At the PBEsol ΔSCF on r2SCAN+rVV10 geometries level, a surface Zn atom (bonded to 3 O, and to O of the adsorbate; 1.2 Å below the adsorbate-free surface's top heavy atom) beside the adsorbed product of the step O-InMe(dmp)* + H2O → O-In(OH)(dmp)* + CH4 (earlier: InMe2(dmp) binds at O-H and loses Me as CH4; dmp = 3-dimethylaminopropyl) on hydroxylated wurtzite ZnO(0001) (5.6 bridging OH/nm²) (coverage 0.92 per nm²) (remark: its lab check passed, but had no case like this; the slab has an unscreened polarization field; the slab's own field lowers the top's lines by roughly 0.2 eV against the substrate's; the product may have lower forms) shows a ΔE<sub>B</sub>(Zn 2p3/2) relative to the substrate line of -0.01 eV.